First-principles data

- lawsonite (CaAl2Si2O7(OH)2·H2O) in Cmcm: r2SCAN+rVV10 calculated band gap 6.1 eV
- Cl3Ga in C2/m: PBE+D3 unit-cell parameter a 12.019 Å, length of lattice vector b 6.903 Å, lattice constant c 7.032 Å, unit cell parameter beta 125.63 °